{"formula": "non-crystalline HfSiO4", "case": "reaction Hf-O + NH3 → Hf-NH2 + H-O of one molecule with one Hf-O bond, mean over 3 typical bonds", "xc": "r2SCAN+rVV10", "remark": "barely checked against measurements; a learned potential made the glass; probably about 0.2 eV too low, to judge by coupled cluster on molecules; the search is unsure in glasses with a metal; at some sites the attacked bond doesn't fully break", "ΔE‡ (relative to the separated gas molecule and glass) [eV]": 1.33}
{"formula": "Si(100)-(2×1), with one H on each dimer atom", "case": "reaction [C4H9O3P]H* + HfCl4 → [C4H9O3P]HfCl3* + HCl at a full inhibitor layer of butylphosphonic acid (bound by BuPO3H2 + H* → PC4H10O3* + H2; 5.1 per nm²), less one molecule per cell,, 1.18 nm² cell", "xc": "optB88-vdW//r2SCAN+rVV10", "remark": "not checked against measurements; from a constrained structure, not a true saddle; the products lie above the transition state", "energy of the transition state with respect to the separated reactants [eV]": -0.06}
{"formula": "amorphous Ga2O3 (a-Ga2O3)", "case": "O atom (bonded to 3 Ga; 2.89 Å from the defect) at interstitial H (charge -1; as H on metal; nearest metals Ga at 1.6 Å, Ga at 2.8 Å, Ga at 2.9 Å, Ga at 3.0 Å and Ga at 3.2 Å)", "xc": "HSE06 on r2SCAN geometries", "remark": "such values missed their lab check; a learned potential made the glass; usually not the lowest form at this charge", "¹⁷O NMR quadrupolar coupling parameter C_Q [MHz]": 5.01}
{"formula": "a free-standing (112) film of 3 cation layers cut from anatase (I41/amd) TiO2", "case": "bare", "xc": "one-shot HSE06 on r2SCAN+rVV10 orbitals and geometries", "remark": "this method missed its lab check; the k-mesh can miss a band edge", "mean bulk-based ionization potential (IP) of the top and bottom surfaces [eV]": 8.89}
{"formula": "TaN", "sg": "P-6m2, No. 187", "case": "vacancy-mediated migration of copper, on Ta's site, paired with a vacancy of Ta, rich limits set by the pure elements or spontaneous vacancies, ignoring other compounds", "xc": "RPBE on r2SCAN geometries", "remark": "the same calculation in r2SCAN missed its lab check; diffusion in real samples may be far faster", "diffusion activation energy at the equilibrium vacancy concentration under Ta-rich conditions [eV]": 5.27, "diffusion activation energy at the equilibrium vacancy concentration under N-rich conditions [eV]": 3.39}
{"formula": "Y(MeCp)3 adsorbed on hydroxylated α-Al2O3(0001), with 15.3 bridging OH per nm²", "case": "coverage 0.73 per nm², intact", "xc": "ωB97M-V//r2SCAN+rVV10", "remark": "not checked against measurements", "binding energy to the surface (negative if bound) [eV]": -1.06}
{"formula": "one Cu adatom at the A step of Ru(0001), the step with a square microfacet", "xc": "DFT-PBEsol", "remark": "the same calculation in r2SCAN+rVV10 missed its lab check on barriers", "activation energy for adatom hopping on the upper terrace [eV]": 0.125, "hopping activation energy along the base of the step [eV]": 0.550, "hopping barrier for interlayer transport down the step, measured from the upper-edge site [eV]": 0.441, "E_ES (hopping), descent saddle relative to terrace saddle [eV]": 0.385}
{"formula": "gas-phase reaction AlCl3 + NH3 → AlCl2(NH2) + HCl", "xc": "CCSD(T)//PBE0-D3(BJ)", "remark": "not checked against measurements", "reaction enthalpy ΔH_r at T = 298 K [kJ mol⁻¹]": 49.7}
{"formula": "ordered Hf0.5Zr0.5O2", "sg": "Pc, No. 7", "case": "copper atom occupying a hafnium lattice site (Cu_Hf), polar orthorhombic phase, Hf and Zr in alternate (001) planes, charge +2, spin 3/2, about C1 symmetry, nucleus: Hf with 7 O at 2.04 to 2.21 Å, 3.64 Å from the atom with the most spin", "xc": "r2SCAN on HSE06 geometries", "remark": "a lower, rearranged state exists", "spin density integrated over the atom's Voronoi cell [electrons]": -0.018}
{"formula": "ZnO", "sg": "P63mc", "case": "slip by 1/3[1-100] on (0001), in the glide set, under 2% compressive biaxial strain in the plane", "xc": "HSE06 on r2SCAN geometries", "remark": "not checked against measurements", "unstable SFE with out-of-plane relaxation only [mJ/m²]": 1092, "generalized stacking fault energy (GSFE) at the end of the slip path, relaxed only normal to the fault plane [mJ/m²]": 57.8}
{"formula": "TiB2", "sg": "P6/mmm, No. 191", "case": "vacancy-mediated migration of aluminum, on Ti's site, paired with a vacancy of Ti", "xc": "DFT (r2SCAN)", "QTAIM (Bader) net atomic charge of Al at the saddle point [e]": 2.27, "Al magnetic moment at the saddle point [μ_B]": 0.0, "relaxation volume ΔV_rel at the transition state [Å3]": 3.9, "nearest aluminum-boron distance at the transition state [angstrom]": 2.22, "nearest aluminum-titanium distance at the transition state [angstrom]": 2.56}
{"formula": "free pair of neutral yttrium atoms", "case": "lowest electronic state found, relative to the separate atoms", "xc": "scalar-relativistic MP2", "remark": "not checked against measurements", "E_int at R = 1 Å [eV]": 205.5, "E_int at R = 1.1 Å [eV]": 136.6, "E_int at R = 1.2 Å [eV]": 91.24, "E_int at R = 1.3 Å [eV]": 60.63, "E_int at R = 1.4 Å [eV]": 40.43, "E_int at R = 1.5 Å [eV]": 26.88}
{"formula": "ZrO2(-111) (monoclinic, clean surface)", "case": "Mo atom (in ClMoO2; bonded to 2 O and Cl, and to 2 O of the surface) of the adsorbed product of the step MoO2Cl2 → MoO2Cl* + Cl*, coverage 0.75 per nm²", "xc": "r2SCAN ΔSCF on r2SCAN+rVV10 geometries", "remark": "its lab check passed, but had no case like this; its calibration, in a metal, may not carry over; the product may have lower forms; less sure, as electrons probably drifted into a level that the hole pulls down; functionals disagree widely; less sure for a transition metal in a compound", "Mo 3d5/2 core-level binding energy (CLBE, from the surface's pre-adsorption vacuum level, aligned to one measured peak) [eV]": 237.97}
{"formula": "bare Co(0001) slab", "case": "surface Co atom (bonded to H and 9 Co; level with the adsorbate-free surface's top heavy atom; one of 2 alike) beside reacted Si2H6 (split into H4Si2 (on Co) and 2 × H (on Co)), coverage 1.19 per nm²", "xc": "PBEsol ΔSCF on r2SCAN+rVV10 geometries", "remark": "its lab check passed, but had no case like this; its calibration, in a metal, may not carry over; other products may be lower; about the mean of a spin-split line", "Co 2p3/2 binding energy (referenced to the Fermi level, calibrated to one measured line) [eV]": 778.18}
{"formula": "low-density amorphous InGaZnO4 (5.53 g/cm³)", "case": "O atom (neighbours Ga at 1.84 Å (which has 3 O), Zn at 2.07 Å (4 O), Zn at 2.12 Å (4 O), In at 2.18 Å (6 O); 2.47 Å from the defect) at an O vacancy (charge +1; the missing O was bonded to 2 In, 1 Ga and 1 Zn; nearest metals Ga at 1.7 Å, Zn at 2.0 Å, In at 2.5 Å, In at 2.9 Å and Ga at 3.2 Å)", "xc": "DFT (r2SCAN)", "remark": "not checked against measurements; a learned potential made the glass; this form is never the stable one in HSE06", "A_iso(¹⁷O) [MHz]": -41.6, "oxygen-17 principal hyperfine parameter A of smallest magnitude [MHz]": -30.6, "¹⁷O HFC tensor principal value of intermediate magnitude [MHz]": -30.9, "largest-magnitude principal value of the ¹⁷O hyperfine tensor [MHz]": -63.5}
{"formula": "bare Cu2O(111)", "case": "ordered monolayer of the phosphonic acid C11H25O4P (R-PO(OH)2 → RPO3H* + H*, R = 11-hydroxyundecyl, H* on a surface anion), 3.23 molecules per nm², 1 per cell", "xc": "rev-vdW-DF2", "remark": "this kind of calculation missed its lab check; such tilts were far too large; a non-stoichiometric surface may be more stable; includes a rearrangement of the surface", "off-normal tilt of the molecular chains [degrees]": 52}
{"formula": "breakdown of Al(CH2CHCH2)(CH3)2 already adsorbed on Al/Ni-terminated NiAl(110) into Al(CH3)2* and CH2CHCH2*", "xc": "harmonic transition-state theory on rev-vdW-DF2", "remark": "this method missed its lab check on barriers; the saddle has no imaginary mode on a rigid slab", "decadic logarithm of the forward rate coefficient in s⁻¹ at 200 °C": 9.7, "decadic logarithm of the forward rate coefficient in s⁻¹ at 300 °C": 10.3, "decadic logarithm of the forward rate coefficient in s⁻¹ at 400 °C": 10.8, "300 °C reverse rate constant per site at unit coverages, log10(k/s⁻¹)": 7.7, "log10 γ at 300 °C, γ = reaction probability per gas-surface collision": 0.0}
{"formula": "Cl substituting for Sc at the Σ3 (112)[1-10] symmetric tilt grain boundary in L12 Al3Sc", "case": "0.61 solute atoms per nm²", "xc": "DFT (r2SCAN)", "nearest-neighbour Cl–Al spacing (minimum) [angstrom]": 2.62, "nearest-neighbour Cl–Sc spacing (minimum) [angstrom]": 2.67, "QTAIM (Bader) atomic charge of the Cl solute [e]": -0.99, "grain boundary expansion relative to the clean boundary, measured along the boundary normal [angstrom]": 0.06}
{"formula": "clean RuAl(110) surface", "case": "surface Ru atom (bonded to 6 Al and 4 Ru, and to 2 C of the adsorbate; 0.1 Å above the adsorbate-free surface's top heavy atom) beside intact adsorbed acetylacetone (enol), coverage 1.00 per nm²", "xc": "RPBE ΔSCF on r2SCAN+rVV10 geometries", "remark": "its lab check passed, but had no case like this; its calibration, in a metal, may not carry over", "Ru 3d5/2 binding energy (referenced to the Fermi level, calibrated to one measured line) [eV]": 278.91}
{"formula": "pre-reaction complex of the gas-phase protolysis TiF4 + (CH3)3CNH2 → Ti((CH3)3CNH)F3 + HF", "case": "singlet", "xc": "ωB97X-D3(BJ)", "H–F distance (bond formed in the reaction) [angstrom]": 2.47, "Mayer bond order of the H–F bond formed in the reaction": 0.00}
{"formula": "gaseous In2(C6H12NO)2(Me)4 in the saturated vapor over solid In2(C6H12NO)2(Me)4 (C6H12NO has SMILES CC([O-])=NC(C)(C)C)", "case": "molecular crystal, space group P-1, hypothetical packing copied from the Al analogue", "xc": "PBE0-D4//rev-vdW-DF2", "remark": "the same calculation in rev-vdW-DF2 missed its lab check on differences between like compounds; melting and decomposition are ignored; this method overstates metal-organics' vapor pressures, on average over tenfold", "molar fraction at a saturation vapour pressure of 1 Torr": 0.71}
{"formula": "near-interface V_N in a SiO2/Si3N4 stack", "case": "4.6 Å into the amorphous Si3N4 from interface 1, at a site bonded to 3 Si", "xc": "hybrid DFT (HSE06)", "remark": "one site in one model; this method missed its lab check", "U_eff (q = -1) [eV]": 0.82}
{"formula": "β-Si3N4(0001) surface with OH and NH densities of 6.0 and 6.0 nm⁻², respectively", "case": "reaction O-H* + Ru(acac)3 → O-Ru(acac)2* + Hacac (Ru(acac)3 = tris(acetylacetonato)ruthenium), 1.50 nm² cell, gas at 10 Pa", "xc": "transition-state theory on HSE06-D3(BJ)//r2SCAN+rVV10", "remark": "r2SCAN+rVV10 missed its lab check on sticking probabilities; a lower, reacted state exists; the saddle covers only part of the step; the slab has a lower form", "Arrhenius activation energy at 250 °C, relative to the adsorbed state [eV]": 1.12, "decadic logarithm of the rate coefficient in s⁻¹ for reaction out of the adsorbed state at 250 °C": 1.2, "log10 of the back-reaction rate constant in s⁻¹ at 250 °C": 3.7, "log10 of the reaction probability per impingement at T = 250 °C": -9.7}
{"formula": "Sr-substituted ZnO (P63mc, Zn-site dopant fraction 2.78%, dopant concentration 1.2×10²¹ cm⁻³)", "case": "periodic array of neutral dopants, at the undoped r2SCAN lattice, no spin-orbit coupling", "xc": "TASK on r2SCAN geometries", "remark": "the same calculation in HSE06 missed its lab check", "calculated doped-minus-undoped band gap difference using the host-like band edges [eV]": 0.075}